Computed values

We ran DFT (r2SCAN) on the 14 O atoms (those within 4 Å of the defect) at an O vacancy (charge 0; the missing O was bonded to 1 In and 2 Ga; nearest metals Ga at 1.5 Å, In at 1.8 Å, Ga at 2.3 Å, Ga at 3.2 Å and Ga at 3.4 Å) in amorphous In-Ga-O with In:Ga = 1:5 (remark: not checked against measurements; a learned potential made the glass) and found that its mean initial-state O 1s core-level shift (CLS) in binding energy vs. the same atoms without the defect is 0.01 eV.

When the 14 O atoms (those within 4 Å of the defect) at interstitial H (charge -1; as H on metal; nearest metals Ga at 1.7 Å, Ga at 1.8 Å, Ga at 2.6 Å, Ga at 2.9 Å and Ga at 3.2 Å) in amorphous Ga2O3 is calculated with DFT (r2SCAN) (remark: not checked against measurements; a learned potential made the glass; usually not the lowest form at this charge; without the cell's charged background, about 0.2 eV higher per unit of positive charge), the mean initial-state O 1s core-level shift (CLS) in binding energy vs. the same atoms without the defect is -0.49 eV.

We ran DFT (r2SCAN) on the 11 non-hydroxyl O atoms (those within 4 Å of the defect) at interstitial H (charge +1; as a hydroxyl; nearest metals Ga at 2.6 Å, In at 2.7 Å, In at 2.8 Å, In at 2.9 Å and Zn at 3.3 Å) in amorphous indium gallium zinc oxide with an atomic ratio of In:Ga:Zn = 5:1:6 (remark: not checked against measurements; a learned potential made the glass; without the cell's charged background, about 0.2 eV higher per unit of positive charge) and found that its mean initial-state O 1s core-level shift (CLS) in binding energy vs. the same atoms without the defect is 0.11 eV.